Calculated properties

Se2S (space group C2, #5)
functional: MACE-MPA-0+D3(BJ) (machine-learned potential)
formation energy: 0.01 eV/atom